DFT results

Sc2Ni2Sn (P4/mbm), r2SCAN structure by PBEsol + Boltzmann transport with a constant mean free path (remark: the same calculation in r2SCAN missed its lab check; the mean Hall coefficient's sign depends on the scattering that is assumed; so anisotropic that a polycrystal's value can lie far from the mean) → ordinary RH (B ∥ a, B → 0, 295 K) -0.078 ×10⁻¹⁰ m³/C, low-field ordinary Hall coefficient RH at 295 K for B ∥ c -2.45 ×10⁻¹⁰ m³/C, orientationally averaged weak-field ordinary Hall coefficient at 295 K -0.870 ×10⁻¹⁰ m³/C
orthorhombic CaMgPb (Pnma, #62), r2SCAN-relaxed structure, b < a < c by r²SCAN + SOC + Boltzmann transport with a constant relaxation time (remark: the same calculation in r2SCAN missed its lab check on Hall coefficients for a constant mean free path; its Fermi surface is small, so slight doping could change this greatly) → ordinary RH (B ∥ a, B → 0, 295 K) 21.7 ×10⁻¹⁰ m³/C, initial slope dρ_H/dB of the ordinary Hall resistivity for B ∥ b at 295 K (negative if electron-like) 63.2 ×10⁻¹⁰ m³/C, low-field ordinary Hall coefficient RH at 295 K for B ∥ c 61.2 ×10⁻¹⁰ m³/C, orientationally averaged weak-field ordinary Hall coefficient at 295 K 48.7 ×10⁻¹⁰ m³/C
cubic Nb3Te (Pm-3n, #223), r2SCAN-relaxed structure by r²SCAN + Boltzmann transport with a constant mean free path (remark: this method missed its lab check) → low-field ordinary Hall constant at 295 K (positive if hole-like) -2.92 ×10⁻¹⁰ m³/C
Pt5Bi8I3 (C2/m), r2SCAN structure, axes b < c < a by r²SCAN + SOC + Boltzmann transport with a constant mean free path (remark: the same calculation in r2SCAN missed its lab check; without dispersion, so weakly bound layers or chains may lie too far apart; so anisotropic that a polycrystal's value can lie far from the mean) → orientationally averaged weak-field ordinary Hall coefficient at 295 K 22.5 ×10⁻¹⁰ m³/C
cubic Pt2ZrIn (Fm-3m, #225), r2SCAN-relaxed structure by PBEsol + Boltzmann transport with a constant relaxation time (remark: the same calculation in r2SCAN missed its lab check on Hall coefficients for a constant mean free path; the lattice has imaginary phonons at 295 K in one or more functionals) → low-field ordinary Hall constant at 295 K (positive if hole-like) 0.255 ×10⁻¹⁰ m³/C
B2 ScPd, r2SCAN-relaxed structure by r²SCAN + SOC + Boltzmann transport with a constant relaxation time (remark: the same calculation in r2SCAN missed its lab check on Hall coefficients for a constant mean free path) → low-field ordinary Hall constant at 295 K (positive if hole-like) -0.374 ×10⁻¹⁰ m³/C
TaPtTe5 (Cmcm), r2SCAN structure, axes a < b < c by r²SCAN + SOC + Boltzmann transport with a constant relaxation time (remark: the same calculation in r2SCAN missed its lab check on Hall coefficients for a constant mean free path; without dispersion, so weakly bound layers or chains may lie too far apart; so anisotropic that a polycrystal's value can lie far from the mean) → ordinary RH (B ∥ a, B → 0, 295 K) -1.41 ×10⁻¹⁰ m³/C, initial slope dρ_H/dB of the ordinary Hall resistivity for B ∥ b at 295 K (negative if electron-like) 6.23 ×10⁻¹⁰ m³/C, low-field ordinary Hall coefficient RH at 295 K for B ∥ c -11.5 ×10⁻¹⁰ m³/C, orientationally averaged weak-field ordinary Hall coefficient at 295 K -2.22 ×10⁻¹⁰ m³/C
delta-YH2 (Fm-3m), r2SCAN structure by PBEsol + Boltzmann transport with a constant relaxation time (remark: the same calculation in r2SCAN missed its lab check on Hall coefficients for a constant mean free path) → low-field ordinary Hall constant at 295 K (positive if hole-like) -0.057 ×10⁻¹⁰ m³/C
orthorhombic LaMg2Pd (Cmcm, #63), r²SCAN geometry, a < c < b setting by r²SCAN + SOC + Boltzmann transport with a constant mean free path (remark: the same calculation in r2SCAN missed its lab check; the mean Hall coefficient's sign depends on the scattering that is assumed; so anisotropic that a polycrystal's value can lie far from the mean) → ordinary RH (B ∥ a, B → 0, 295 K) 6.89 ×10⁻¹⁰ m³/C, initial slope dρ_H/dB of the ordinary Hall resistivity for B ∥ b at 295 K (negative if electron-like) -2.22 ×10⁻¹⁰ m³/C, low-field ordinary Hall coefficient RH at 295 K for B ∥ c -3.79 ×10⁻¹⁰ m³/C, orientationally averaged weak-field ordinary Hall coefficient at 295 K 0.292 ×10⁻¹⁰ m³/C
TiNi2Cu (Pmmn), r2SCAN structure, axes a < c < b by r²SCAN + Boltzmann transport with a constant relaxation time (remark: this method missed its lab check on Hall coefficients for a constant mean free path; so anisotropic that a polycrystal's value can lie far from the mean) → ordinary RH (B ∥ a, B → 0, 295 K) 3.57 ×10⁻¹⁰ m³/C, initial slope dρ_H/dB of the ordinary Hall resistivity for B ∥ b at 295 K (negative if electron-like) -0.454 ×10⁻¹⁰ m³/C, low-field ordinary Hall coefficient RH at 295 K for B ∥ c 0.736 ×10⁻¹⁰ m³/C, orientationally averaged weak-field ordinary Hall coefficient at 295 K 1.28 ×10⁻¹⁰ m³/C
ThCr2Si2-type SrCo2Si2, r2SCAN-relaxed structure by LAK + Boltzmann transport with a constant relaxation time (remark: the same calculation in r2SCAN missed its lab check on Hall coefficients for a constant mean free path; the mean Hall coefficient's sign depends on the scattering that is assumed) → ordinary RH (B ∥ a, B → 0, 295 K) 5.05 ×10⁻¹⁰ m³/C, low-field ordinary Hall coefficient RH at 295 K for B ∥ c -2.06 ×10⁻¹⁰ m³/C, orientationally averaged weak-field ordinary Hall coefficient at 295 K 2.68 ×10⁻¹⁰ m³/C
orthorhombic BaPd4B (Pnma, #62), r2SCAN-relaxed structure, b < a < c by r²SCAN + Boltzmann transport with a constant relaxation time (remark: this method missed its lab check on Hall coefficients for a constant mean free path; the mean Hall coefficient's sign depends on the scattering that is assumed; so anisotropic that a polycrystal's value can lie far from the mean) → ordinary RH (B ∥ a, B → 0, 295 K) 11.4 ×10⁻¹⁰ m³/C, initial slope dρ_H/dB of the ordinary Hall resistivity for B ∥ b at 295 K (negative if electron-like) -5.33 ×10⁻¹⁰ m³/C, low-field ordinary Hall coefficient RH at 295 K for B ∥ c -8.47 ×10⁻¹⁰ m³/C, orientationally averaged weak-field ordinary Hall coefficient at 295 K -0.803 ×10⁻¹⁰ m³/C
cubic Sc2Ir (Fd-3m, #227), r2SCAN-relaxed structure by LAK + Boltzmann transport with a constant mean free path (remark: the same calculation in r2SCAN missed its lab check) → low-field ordinary Hall constant at 295 K (positive if hole-like) -2.79 ×10⁻¹⁰ m³/C
fcc scandium dihydride by RPBE + Boltzmann transport with electron-phonon scattering (remark: the same calculation in r2SCAN missed its lab check on Hall coefficients for a constant mean free path) → low-field ordinary Hall constant at 295 K (positive if hole-like) 0.128 ×10⁻¹⁰ m³/C, Hall mobility limited by electron-phonon scattering at T = 295 K 0.95 cm²/(V s)
cubic CaTl3 (Pm-3m, #221) by RPBE + Boltzmann transport with electron-phonon scattering (remark: the same calculation in r2SCAN missed its lab check on Hall coefficients for a constant mean free path) → low-field ordinary Hall constant at 295 K (positive if hole-like) -1.08 ×10⁻¹⁰ m³/C, Hall mobility limited by electron-phonon scattering at T = 295 K 4.9 cm²/(V s)
Ti3B4 (Immm), r2SCAN structure, axes a < b < c by PBEsol + Boltzmann transport with a constant relaxation time (remark: the same calculation in r2SCAN missed its lab check on Hall coefficients for a constant mean free path; so anisotropic that a polycrystal's value can lie far from the mean) → ordinary RH (B ∥ a, B → 0, 295 K) 0.258 ×10⁻¹⁰ m³/C, initial slope dρ_H/dB of the ordinary Hall resistivity for B ∥ b at 295 K (negative if electron-like) 0.573 ×10⁻¹⁰ m³/C, low-field ordinary Hall coefficient RH at 295 K for B ∥ c 0.198 ×10⁻¹⁰ m³/C, orientationally averaged weak-field ordinary Hall coefficient at 295 K 0.343 ×10⁻¹⁰ m³/C
L12 NbZn3, r2SCAN-relaxed structure by r²SCAN + Boltzmann transport with a constant mean free path (remark: this method missed its lab check; the mean Hall coefficient's sign depends on the scattering that is assumed; the bands' parts of the mean Hall coefficient nearly cancel, so unequal scattering could change even its sign) → low-field ordinary Hall constant at 295 K (positive if hole-like) 0.680 ×10⁻¹⁰ m³/C
hexagonal YPt2Sn (P63/mmc, #194), r2SCAN-relaxed structure by HSE06 + Boltzmann transport with a constant relaxation time (remark: the same calculation in r2SCAN missed its lab check on Hall coefficients for a constant mean free path; so anisotropic that a polycrystal's value can lie far from the mean) → ordinary RH (B ∥ a, B → 0, 295 K) 1.95 ×10⁻¹⁰ m³/C, low-field ordinary Hall coefficient RH at 295 K for B ∥ c 5.59 ×10⁻¹⁰ m³/C, orientationally averaged weak-field ordinary Hall coefficient at 295 K 3.16 ×10⁻¹⁰ m³/C
Pt5SiSb (P4/mmm), r2SCAN structure by HSE06 + Boltzmann transport with a constant mean free path (remark: the same calculation in r2SCAN missed its lab check) → ordinary RH (B ∥ a, B → 0, 295 K) -4.14 ×10⁻¹⁰ m³/C, low-field ordinary Hall coefficient RH at 295 K for B ∥ c -2.62 ×10⁻¹⁰ m³/C, orientationally averaged weak-field ordinary Hall coefficient at 295 K -3.63 ×10⁻¹⁰ m³/C
tetragonal LaZn2Al2 (I4/mmm, #139), r2SCAN-relaxed structure by r²SCAN + SOC + Boltzmann transport with a constant mean free path (remark: the same calculation in r2SCAN missed its lab check; a component's sign depends on the scattering that is assumed) → ordinary RH (B ∥ a, B → 0, 295 K) 7.37 ×10⁻¹⁰ m³/C, low-field ordinary Hall coefficient RH at 295 K for B ∥ c 1.53 ×10⁻¹⁰ m³/C, orientationally averaged weak-field ordinary Hall coefficient at 295 K 5.43 ×10⁻¹⁰ m³/C
C15 TiCr2, r2SCAN-relaxed structure by PBEsol + Boltzmann transport with a constant relaxation time (remark: the same calculation in r2SCAN missed its lab check on Hall coefficients for a constant mean free path; the mean Hall coefficient's sign depends on the scattering that is assumed) → low-field ordinary Hall constant at 295 K (positive if hole-like) 0.815 ×10⁻¹⁰ m³/C
C14 Laves phase KAg2, r2SCAN-relaxed structure by LAK + Boltzmann transport with a constant relaxation time (remark: the same calculation in r2SCAN missed its lab check on Hall coefficients for a constant mean free path) → ordinary RH (B ∥ a, B → 0, 295 K) -1.66 ×10⁻¹⁰ m³/C, low-field ordinary Hall coefficient RH at 295 K for B ∥ c -2.54 ×10⁻¹⁰ m³/C, orientationally averaged weak-field ordinary Hall coefficient at 295 K -1.96 ×10⁻¹⁰ m³/C
L12 Mg3In (Pm-3m), r2SCAN structure by r²SCAN + Boltzmann transport with a constant relaxation time (remark: this method missed its lab check on Hall coefficients for a constant mean free path; the mean Hall coefficient's sign depends on the scattering that is assumed) → low-field ordinary Hall constant at 295 K (positive if hole-like) 0.399 ×10⁻¹⁰ m³/C
orthorhombic Hf5Rh2In4 (Pbam, #55), crystal structure from r2SCAN, cell edges c, a, b in order of increasing length by r²SCAN + SOC + Boltzmann transport with a constant mean free path (remark: the same calculation in r2SCAN missed its lab check; the mean Hall coefficient's sign depends on the scattering that is assumed; may not be converged; so anisotropic that a polycrystal's value can lie far from the mean) → ordinary RH (B ∥ a, B → 0, 295 K) -5.89 ×10⁻¹⁰ m³/C, initial slope dρ_H/dB of the ordinary Hall resistivity for B ∥ b at 295 K (negative if electron-like) -4.96 ×10⁻¹⁰ m³/C, low-field ordinary Hall coefficient RH at 295 K for B ∥ c -3.28 ×10⁻¹⁰ m³/C, orientationally averaged weak-field ordinary Hall coefficient at 295 K -4.71 ×10⁻¹⁰ m³/C
antiperovskite La3AlC, r2SCAN-relaxed structure by HSE06 + Boltzmann transport with a constant mean free path (remark: the same calculation in r2SCAN missed its lab check) → low-field ordinary Hall constant at 295 K (positive if hole-like) 1.52 ×10⁻¹⁰ m³/C
tetragonal RhHg2 (P4/mmm, #123), r2SCAN-relaxed structure by r²SCAN + Boltzmann transport with a constant relaxation time (remark: this method missed its lab check on Hall coefficients for a constant mean free path; a component's sign depends on the scattering that is assumed) → ordinary RH (B ∥ a, B → 0, 295 K) -1.96 ×10⁻¹⁰ m³/C, low-field ordinary Hall coefficient RH at 295 K for B ∥ c -0.387 ×10⁻¹⁰ m³/C, orientationally averaged weak-field ordinary Hall coefficient at 295 K -1.44 ×10⁻¹⁰ m³/C
tetragonal YCuAs2 (P4/nmm, #129), r2SCAN-relaxed structure by PBEsol + Boltzmann transport with a constant mean free path (remark: the same calculation in r2SCAN missed its lab check; the mean Hall coefficient's sign depends on the scattering that is assumed; so anisotropic that a polycrystal's value can lie far from the mean) → ordinary RH (B ∥ a, B → 0, 295 K) 1.31 ×10⁻¹⁰ m³/C, low-field ordinary Hall coefficient RH at 295 K for B ∥ c 2.31 ×10⁻¹⁰ m³/C, orientationally averaged weak-field ordinary Hall coefficient at 295 K 1.64 ×10⁻¹⁰ m³/C
NaCl-type yttrium arsenide, r2SCAN-relaxed structure by HSE06 + Boltzmann transport with a constant mean free path (remark: the same calculation in r2SCAN missed its lab check; the mean Hall coefficient's sign depends on the scattering that is assumed) → low-field ordinary Hall constant at 295 K (positive if hole-like) -23.2 ×10⁻¹⁰ m³/C
CsCl-type YCu, r2SCAN-relaxed structure by r²SCAN + Boltzmann transport with a constant mean free path (remark: this method missed its lab check) → low-field ordinary Hall constant at 295 K (positive if hole-like) 1.19 ×10⁻¹⁰ m³/C
LuAgPb (P-62m), r2SCAN structure by r²SCAN + SOC + Boltzmann transport with a constant mean free path (remark: the same calculation in r2SCAN missed its lab check; so anisotropic that a polycrystal's value can lie far from the mean) → ordinary RH (B ∥ a, B → 0, 295 K) -49.7 ×10⁻¹⁰ m³/C, low-field ordinary Hall coefficient RH at 295 K for B ∥ c 62.5 ×10⁻¹⁰ m³/C, orientationally averaged weak-field ordinary Hall coefficient at 295 K -12.3 ×10⁻¹⁰ m³/C
SrRh2As2 (I4/mmm), r2SCAN structure by LAK + Boltzmann transport with a constant mean free path (remark: the same calculation in r2SCAN missed its lab check; the mean Hall coefficient's sign depends on the scattering that is assumed) → ordinary RH (B ∥ a, B → 0, 295 K) 0.156 ×10⁻¹⁰ m³/C, low-field ordinary Hall coefficient RH at 295 K for B ∥ c -1.65 ×10⁻¹⁰ m³/C, orientationally averaged weak-field ordinary Hall coefficient at 295 K -0.445 ×10⁻¹⁰ m³/C
Hf2In5 (P4/mbm), r2SCAN structure by HSE06 + Boltzmann transport with a constant mean free path (remark: the same calculation in r2SCAN missed its lab check; so anisotropic that a polycrystal's value can lie far from the mean) → ordinary RH (B ∥ a, B → 0, 295 K) 9.59 ×10⁻¹⁰ m³/C, low-field ordinary Hall coefficient RH at 295 K for B ∥ c 1.87 ×10⁻¹⁰ m³/C, orientationally averaged weak-field ordinary Hall coefficient at 295 K 7.02 ×10⁻¹⁰ m³/C